DFT results

Calculations on Al2Pd3Ca in P6/mmm, no. 191 with SevenNet-0 (machine-learned potential) yield a shear modulus (Hill average) of 37.70 GPa, a Young's modulus (Hill average) of 101.0 GPa, an elastic constant C11 of 142.8 GPa, an elastic constant C12 of 72.71 GPa, an elastic constant C13 of 83.85 GPa and an elastic constant C33 of 184.3 GPa.
With optB88-vdW, we obtain for the point defect V_Pd^{0} (next to 7 Ga, 1 Hf and 6 Pd) in Ga2Pd3Hf in P-3m1, no. 164 (supercell of 36 atoms) a density of states within about 0.4 eV of the Fermi level of 0.468 states/eV per atom.
Calculations on K2Ti2O5 (potassium dititanate) in C2/m, no. 12 with HSE06 hybrid DFT yield a calculated widest gap near the Fermi level of 5.183 eV and a calculated gap between filled and empty levels of 5.183 eV.
With MACE-MPA-0 (machine-learned potential), we obtain for La2NiGa6 in Fm-3m a volume of 20.0 Å³/atom.
Calculations on MoZrTi2C4 in R3m, no. 160 with GGA-PBEsol yield a lowest optical phonon at the zone centre (negative if imaginary) of 120.7 cm⁻¹.
Calculations on Cu4Au(110) surface in I4/m, no. 87 (d_slab = 12.4 Å) with HSE06 hybrid DFT yield a work function of 4.16 eV.
Calculations on Al3InP3Sb(11-20) surface in R3m, no. 160 (d_slab = 4.1 Å) with DFT-LDA yield an electron affinity of 3.92 eV.
With HSE06+D3, we obtain for a nanosheet of PtZrSSe3 in Pm, no. 6 (3L) a cleavage energy of 0.31 J/m2.
With r2SCAN meta-GGA, we obtain for a (001) slab of TiGe (approximately 9 Å thick, with Zr on the outermost Ti sites) a work function of 3.55 eV.
Calculations on Zr2AlSi2 in Immm with r2SCAN meta-GGA yield a formation energy of -0.80 eV/atom.
Calculations on a (100) slab of Zn2Pd2Zr (thickness t ≈ 11 Å (ordered-cell indices), Pt substitution at the outermost Pd sites) with r2SCAN meta-GGA yield a work function of 4.67 eV.
With optB88-vdW, we obtain for the point defect Si_C in Y2CN2O2 in P6_3/mmc, no. 194 (1/6 substitution) (remark: doubtful: it includes the strain energy of another functional's geometry) a substitution energy of 1.31 eV.
With rMS-RPBEl, we obtain for the point defect Sb_Ge (site 3 of 4) in SnGe2Si4 in P1, no. 1 (1/8 substitution) a density of states within about 0.4 eV of the Fermi level of 0.204 states/eV per atom.
With GGA-PBEsol, we obtain for In2NSb in Pmc2_1, no. 26 an elastic Debye temperature of 206.1 K.
Calculations on the point defect Sr_Rb in Rb2AsH in Cmcm, no. 63 (1/16 substitution) with r²SCAN+D3(BJ) (remark: doubtful: the moment doesn't fit the electron count, so bands are partly filled on this k-mesh) yield a net spin moment of the cell of 0.750 μB and a largest spin moment on one atom of 0.013 μB.
Calculations on PbCs2F6(11-20) surface in P-3m1, no. 164 (d_slab = 12.8 Å) with GGA-PBEsol yield a surface energy of 0.24 J/m2.